Computed values

V2CrGaO6 (R3, rhombohedral) was studied in DFT-r2SCAN, where its energy of formation equals -2.4 eV per atom.
NbRuCo4 (F-43m, cubic) was studied in rSCAN (remark: doubtful: it includes the strain energy of another functional's geometry), where its energy of formation equals -0.1 eV per atom.
Y4AsN2Se (P2/m, monoclinic) was studied in r²SCAN+SOC, where its energy of formation equals -1.8 eV per atom.
Within DFT (LDA), Al2MoC2 (P-6m2, hexagonal) (remark: doubtful: it includes the strain energy of another functional's geometry) is found to have an energy of formation of 0.2 eV per atom.
hexagonal chromium disilicide was studied in AM05 (remark: doubtful: it includes the strain energy of another functional's geometry), where its energy of formation equals -0.5 eV per atom. In the lab, it shows a formation enthalpy of -24 kcal/mol (C40).
Within DFT-PBEsol, W2Ru7Ir (P3m1, trigonal) is found to have an energy of formation of 0.0 eV per atom.
Within DFT (LDA), ordered Co2VSi1.5Ge0.5 (Amm2, orthorhombic) (remark: doubtful: it includes the strain energy of another functional's geometry) is found to have an energy of formation of -0.3 eV per atom.
Within DFT-PBEsol, MgHfYAg (P4mm) is found to have an energy of formation of -0.1 eV per atom.
Mn3Co4 (I4/mmm, tetragonal) was studied in PET-OMat-S (machine-learned potential), where its energy of formation equals 0.0 eV per atom.
SnCdTeSe (P4/mmm, tetragonal) was studied in DFT-r2SCAN, where its energy of formation equals -0.4 eV per atom.
Fe5CoPt4 (Cmmm, orthorhombic) was studied in DFT-PBEsol, where its energy of formation equals -0.2 eV per atom.
Within DFT-r2SCAN, GaSnO3 (P-31m) is found to have an energy of formation of -1.8 eV per atom.